Calculated properties

crystal & symmetry & theory & energy width ΔE of the hyperbolic window [eV] & average imaginary part of the interband relative permittivity (800–2500 nm) \\
\hline
LaPd$_4$In$_2$Al & R$\bar{3}$m, no. 166 & r²SCAN & 0.00 & 32 \\
La$_4$IrIn$_3$ & P4/mmm, no. 123 & r²SCAN & 0.00 & 36 \\
CaCu$_2$GaAl & P4/nmm, no. 129 & r²SCAN & 0.00 & 37 \\
NaCu$_4$As$_2$ & R$\bar{3}$m, no. 166 & r²SCAN & 1.05 & 7.6 \\